PbO, two-dimensional crystal, uniaxial ΔL/L0 = -1.2% along the in-plane direction orthogonal to a shortest lattice vector; DFT-r2SCAN; theoretical direct gap Eg,dir: 3.309 eV
Ba2OI2 (Ibam); PBE0@PBE; theoretical direct gap Eg,dir: 4.955 eV
defect chalcopyrite ZnGa2S4; HSE06@PBE; theoretical direct gap Eg,dir: 3.527 eV
Ga4TeSe3 (P3m1), at 4 GPa; DFT-PBE; theoretical direct gap Eg,dir: 0.592 eV
Mg2SnSiO6 (R3), on the lattice of Mg2GeSiO6; DFT-HSE06; theoretical direct gap Eg,dir: 5.767 eV
Li3NbS4 (P-43m); DFT-r2SCAN; theoretical direct gap Eg,dir: 3.335 eV
MgCl2 (P42/mnm, No. 136); HSE06@PBE; theoretical direct gap Eg,dir: 5.949 eV; vs measured: MgCl2 (R-3m): band gap = 9.2 eV
WMo2S4Se2 (P3m1), +2.25% uniaxial strain along [1-100], other dimensions held; PBE0@PBE; theoretical direct gap Eg,dir: 2.153 eV